Simulation summary

Q: What does r²SCAN+rVV10 give for the etch step *TiBr + *Br → TiBr2(g) (the Ti is an adatom, and takes Br from the terrace) on Ti(0001) with 3.4×10¹⁴ Br/cm² on its terrace (in-plane supercell area: 1.19 nm2) (remark: r2SCAN+rVV10's magnetism here may be an artefact)?
A: The r(Ti-Br) at the TS, bond formed is 2.98 Å, the Ti-Br distance at the transition state, a bond that the reaction breaks, shorter of two is 2.89 Å, the Ti-Br distance at the transition state, a bond that the reaction breaks, longer of two is 4.20 Å and the lower bound on ν‡, the imaginary frequency at the saddle point is 33 cm^-1.